DFT results

formula  space group  case  method  bulk modulus B [GPa]
SrNi4B  Pnma  -  DFT (r2SCAN)  124
Zn4Fe2O7  P2_1/m, monoclinic  -  r2SCAN+U  46
HfRu8Si7  R-3m, rhombohedral  -  DFT (r2SCAN)  267
CaMg6Cu6  Immm, orthorhombic  -  DFT (r2SCAN)  69
Co2Ge3  C2/c, monoclinic  -  DFT (r2SCAN)  131
Na2V6C11  Fmmm, orthorhombic  -  DFT (r2SCAN)  119
TbIrP  I41md  -  DFT (r2SCAN)  158
Zr10Sn3Ge4  P31m, trigonal  NSP calculation  DFT (r2SCAN)  122
Zr3Sb  I-4, tetragonal  -  DFT (r2SCAN)  110
Mg3Zr4N7  I4/mmm  -  DFT (r2SCAN)  220
K3VSe4  Pnma, orthorhombic  -  r2SCAN+rVV10  20
Mn5Al8  C2/m, monoclinic  -  DFT (r2SCAN)  99